Calculated properties

Formula & Symmetry & Case & Theory & Result \\
\hline
FeInF$_3$ & Pm$\bar{3}$m & substitutional Cr impurity at the Fe site, 1 out of 7 & PBEsol & lattice constant a 4.131 Å; mean distance from the doped site to its 6 nearest neighbours 1.941 Å; change in volume per atom -0.094 % \\
Co$_5$La$_2$B$_4$ & Fmmm & - & r2SCAN & lattice constant a 5.163 Å; lattice constant b 9.616 Å; lattice constant c 10.60 Å \\